Calculated properties

hybrid DFT (HSE06) gives an O atom (bonded to 1 P at 1.63 Å and 1 Si at 1.64 Å with an angle of 135°; bonded to the added P; 5.6 Å into the amorphous SiO2 from the other interface) at a Si dangling bond (backed by three O) with P in place of the Si (charge 0; 5.9 Å into the amorphous SiO2 from the interface) in a stack of nitrided Si(001)/SiO2 stack (remark: one small model of the interface) an O IAO charge (ground state) of -0.86 e.